Computed values

| formula | symmetry | theory | remark | Cs2AgInCl6–Cs2AgInBr6 mixing energy (Fm-3m endmembers as reference) [meV atom⁻¹] |
|---|---|---|---|---|
| AgBr3Cl3Cs2In | Fmm2, No. 42 | WC | doubtful: it includes the strain energy of another functional's geometry | 6.450 |